Calculated properties

crystal	space group	method	computed largest energy gap near the Fermi level [eV]	computed HOMO-LUMO energy gap ΔE_HL [eV]	measured
TaNO	I41md	r2SCAN+D3(BJ)	1.938	1.938	TaNO (P21/c): band gap = 2.5 eV (approximate value)